Simulation summary

Q: What does r²SCAN give for InZnIr2Co2Zr2 [P-4m2]?
A: The real part of the dielectric function at 633 nm is 11 and the imaginary part of the dielectric function at 633 nm is 17.

Q: What does r²SCAN give for PtPdCa2Ge4 [Amm2]?
A: The real part of the dielectric function at 633 nm is 3.0 and the imaginary part of the dielectric function at 633 nm is 13.

Task: estimate the r²SCAN result for AlGaNi4Ti2 [P-3m1].
Answer: real part of the dielectric function at 633 nm 12 and imaginary part of the dielectric function at 633 nm 29

Q: What does r²SCAN give for Nb12RuAl3 [Pmmm]?
A: The real part of the dielectric function at 633 nm is -7.9 and the imaginary part of the dielectric function at 633 nm is 32.

Q: What does r²SCAN give for Ta3SnSe6 [P63/mcm]?
A: The real part of the dielectric function at 633 nm is 10 and the imaginary part of the dielectric function at 633 nm is 9.1.

Task: estimate the r²SCAN result for AlNiBa [P213].
Answer: real part of the dielectric function at 633 nm -2.2 and imaginary part of the dielectric function at 633 nm 20

Q: What does r²SCAN give for Ru6ZnSi5 [Immm]?
A: The real part of the dielectric function at 633 nm is 8.1 and the imaginary part of the dielectric function at 633 nm is 7.2.

Task: estimate the r2SCAN+rVV10 result for La5Sb2NSe [P4/mmm].
Answer: real part of the dielectric function at 633 nm 4.2 and imaginary part of the dielectric function at 633 nm 5.7